- Nd5NSe4 (space group P-1): r²SCAN bulk modulus B 80 GPa
- CsPd2AlGe (space group P4/nmm): r2SCAN+rVV10 elongation of the Wulff polyhedron 1, flatness of the Wulff construction 1.64, proportion of the equilibrium particle surface occupied by the dominant facet type 31 %, area-weighted mean surface energy from the Wulff construction 0.67 J/m^2, nanoparticle formation energy (size 5 nm) -0.212 eV atom⁻¹, particle sphericity from the Wulff construction 0.91
- LaRe3O12 (space group P63/m): r2SCAN+rVV10 mass per unit volume 5.62 g/cm³, cohesive energy (E_coh) 6.05 eV atom⁻¹
- Cs2SrF4 (space group Pbam), (010)-oriented surface: r²SCAN surface energy 0.31 J/m^2